First-principles data

Compound & Space group & System & Theory & Electron affinity χ [eV] \\
\hline
(010)-oriented Au2SrSiTe4 surface & I222 & top layer AuTe2, then SrSi, from the bulk band edges & HSE06 & 4.4 \\